Sc3SiC (No. 221), Sn dopant on a Si site, 1 in 8 by PBEsol => energy of substitution -0.6 eV